Calculated properties

Crystal; Space group; System; lab value; Theory; Result
orthorhombic Ni2HfScH6; Amm2; -; -; r2SCAN; "density 7.48 g/cm³; energy above competing phases -4 meV/atom; cohesive energy 3.85 eV/atom; states at Fermi level 0.31 per eV per atom"
tetragonal ordered Cs0.5Li0.5N3; I-42d; -; -; r2SCAN; volume 18.9 Å³ per atom
orthorhombic Zn2F5; Cmmm; wavelength: 633, thickness: 10; -; PBEsol; "yellowness b* 21; chroma C* 21; share of sunlight that a flat surface absorbs 52 %; transmittance of daylight through a film 10 nm thick 95 %; width of the hyperbolic range of photon energy 1.08 eV; contrast of the reflectance between polarisations at 633 nm 77 points"
rhombohedral BaZn3V2O10H2; R-3m; -; -; HSE06; computed least direct gap 4.84 eV
hexagonal Zn6Ca2Ge3; P-62m; -; -; r2SCAN, for the best-conducting or the mean polarisation; "photon energy at which transitions between bands give an ε2 of 1 for the best-conducting or the mean polarisation 0.37 eV; energy of the lowest plasmon for the best-conducting or the mean polarisation 13.53 eV"
orthorhombic Bi2BaK4; Pmm2; -; -; r2SCAN; "density 3.81 g/cm³; cohesive energy 2.09 eV/atom"
hexagonal YHS; P-6m2; -; -; r2SCAN+D4; energy of formation -1.82 eV per atom
cadmium metagermanate ilmenite; R-3; -; -; r2SCAN; "Fröhlich coupling α of the electrons 1.10; binding of the electrons' large polaron 74.6 meV; mean energy of the longitudinal polar phonons 67 meV; electronic permittivity behind the polarons 4.21; static permittivity behind the polarons 12.5"
tetragonal TaKSiO5; P41; -; -; r2SCAN; computed band gap 4.57 eV
orthorhombic SrCeO3 (strontium cerate); Pnma; -; -; r2SCAN; "electrons' least distance to the next band, among the states near their edge 0.00 eV; holes' least distance to the next band, among the states near their edge 0.00 eV; distance from the electrons' edge to the other spin's 0.00 eV; distance from the holes' edge to the other spin's 0.00 eV"
monoclinic NaN3 (sodium azide); C2/m; -; NaN3 (R-3m): electronic permittivity = 2.2; HSE06; "electronic permittivity 2.24; lowest optical vibration at Γ 118 cm⁻¹; highest vibration at Γ, with the longitudinal shift 2326 cm⁻¹"
hexagonal SnPd3Po; P-6m2; -; -; r2SCAN, for the best-conducting or the mean polarisation; energy of the lowest plasmon for the best-conducting or the mean polarisation 12.33 eV
orthorhombic AuRbTe; Cmcm; -; -; r2SCAN+rVV10; "density 6.17 g/cm³; energy above competing phases 34 meV/atom; cohesive energy 3.09 eV/atom"
orthorhombic Mg2PCl; Pmc21; -; -; r2SCAN; "density 1.95 g/cm³; cohesive energy 3.17 eV/atom"
TlHgBr3; Pnma; -; -; r2SCAN+rVV10; "density 7.00 g/cm³; energy above competing phases -6 meV/atom; cohesive energy 2.23 eV/atom"
kyawthuite (BiSbO4); C2/c; -; -; HSE06; energy of formation -1.34 eV per atom
orthorhombic TiZrN; Cmmm; -; -; linear response in PBEsol; electron-phonon coupling λ 0.41
rhombohedral Al2ScCON; R-3m; -; -; r2SCAN; "electronic permittivity 6.71; lowest optical vibration 116 cm⁻¹; highest vibration at Γ, with the longitudinal shift 833 cm⁻¹; largest principal refractive index 2.66; largest principal Born charge of Sc 4.84 e"
tetragonal ordered Ge0.5Si0.5S2; I-4; -; -; HSE06; computed band gap 3.51 eV
tetragonal ZrO(SO4) (zirconyl sulfate); I-4m2; -; -; r2SCAN; volume 12.8 Å³ per atom
orthorhombic Sr3H3I2Br; Pmm2; -; -; r2SCAN+rVV10; energy above competing phases 7 meV/atom
TlF; P213; -; TlF (Pbcm): formation enthalpy = -325 kJ/mol (298 K); optB86b-vdW; energy of formation -1.77 eV per atom
tetragonal SnGa4In4Cs3; I-4m2; -; -; r2SCAN; net moment 0.00 μB per atom
tetragonal SnBaLi2Se4; I-42m; -; -; r2SCAN+rVV10; "computed Kane energy of the transition across the least direct gap 0.00 eV; computed height of the onset of absorption above the band gap 0.76 eV"
rhombohedral UN (uranium nitride); R-3m; -; UN (Fm-3m): formation enthalpy = -290.8 kJ/mol (298 K); r2SCAN; energy of formation -1.52 eV per atom
tetragonal MgLi2GeS4; P-42m; -; -; r2SCAN; energy of formation -1.13 eV per atom
monoclinic TlSbS2 (thallium antimony sulfide); P21/m; -; -; PBE; "electron mass in the lightest direction 0.17 mₑ; electron mass in the heaviest direction 0.75 mₑ; density-of-states mass of the electrons 0.52 mₑ; electrons' distance to the next band at their edge 0.75 eV; electrons' least distance to the next band, among the states near their edge 0.38 eV; hole mass in the lightest direction 0.58 mₑ"
rhombohedral Th3Li2K3P4; R-3m; -; -; r2SCAN+rVV10; energy of formation -1.02 eV per atom
monoclinic SnLa2S4; Cc; -; -; r2SCAN; electronic permittivity 8.60
monoclinic ZrPo3Cl6; P2; -; -; r2SCAN with spin-orbit coupling; band gap with spin-orbit coupling in r2SCAN 0.74 eV
orthorhombic ZnSeO4 (zinc selenate); Pnma; -; -; HSE06; computed least direct gap 4.55 eV
monoclinic AlHgS2; C2/m; -; -; r2SCAN+D4; volume 23.6 Å³ per atom